Calculated properties

B2 W0.5Mo0.5 [Pm-3m], +1% equibiaxial strain in (001) by optB88-vdW -> lowest zone-center optical phonon frequency (negative if imaginary) 165.4 cm-1
WFe2Pt [I-4m2] by DFT-PBEsol -> lowest zone-center optical phonon frequency (negative if imaginary) 150.3 cm-1
Sr3Bi2Se4Te2 [R-3m] by rVV10 -> lowest zone-center optical phonon frequency (negative if imaginary) 22.53 cm-1
ordered In2.5Al0.5N2Sb [Pmm2] by PET-OMat-S (machine-learned potential) -> lowest zone-center optical phonon frequency (negative if imaginary) -165.3 cm-1
C4H8N2OS [P2_1/c], under 2 GPa by r2SCAN+D3(BJ) -> lowest zone-center optical phonon frequency (negative if imaginary) 60.51 cm-1
Ga3Cd2 [R-3m] by DFT-PBEsol -> lowest zone-center optical phonon frequency (negative if imaginary) 51.38 cm-1
MnCo4In5 [P4/mmm] by PET-OMat-S (machine-learned potential) -> lowest zone-center optical phonon frequency (negative if imaginary) 50.34 cm-1
Ca2BiTaO6 [C2/m] by MACE-MPA-0 (machine-learned potential) -> lowest zone-center optical phonon frequency (negative if imaginary) -68.00 cm-1
InSn3 [I-42d] by MACE-MPA-0 (machine-learned potential) -> lowest zone-center optical phonon frequency (negative if imaginary) 16.34 cm-1
C10H14O4Pt [P-1], at 2 GPa by r2SCAN+D3(BJ) -> lowest zone-center optical phonon frequency (negative if imaginary) 53.69 cm-1
In4NP2Sb [P3m1] by PET-OMat-S (machine-learned potential) -> lowest zone-center optical phonon frequency (negative if imaginary) 27.20 cm-1
Co2Pd2Cu [I4mm] by DFT-PBEsol -> lowest zone-center optical phonon frequency (negative if imaginary) 106.5 cm-1